Computed values

Crystal	Symmetry	Theory	Result
InTl₂Cl₃	#63	r2SCAN+rVV10	conduction-band density-of-states effective mass 1.4 m₀; effective density of states for electrons at T = 300 K 4e+19 cm^-3; splitting between the lowest and second-lowest conduction bands 0.00 eV; effective hole mass 1.5 m₀; mh* (DOS) 5.0 m₀; valence band effective density of states Nv at 300 K 2.8e+20 cm^-3
La4IrGe3	Pmm2	DFT-r2SCAN	shear elastic modulus 24.3 GPa; Young's modulus 65.5 GPa; ν 0.35; crystal density 7.62 g/cm^3; bulk modulus 70.6 GPa; universal elastic anisotropy index 1.0